r²SCAN run on rhombohedral Mn₂Pd₄SnSb (manganese palladium tin antimonide) (space group R3̄m, No. 166), point defect Bi_Sb, substitution level 1/4 finished: DOS within ~0.4 eV of EF = 0.384 states/eV per atom, spin polarisation of the electronic states near the Fermi level = -8.13 %, total magnetic moment per cell = 35.82 μB, largest single-site spin moment (m_max) = 4.352 μB